- La2 Li1 O6 Ru1 (space group P2_1/c), +0.75% (100) biaxial strain: PET-OMat-S (machine-learned potential) (remark: not the ground state) strain-induced change in total energy 0.778 meV per atom, average in-plane stress (σ_xx + σ_yy)/2 (tensile > 0) 1.319 GPa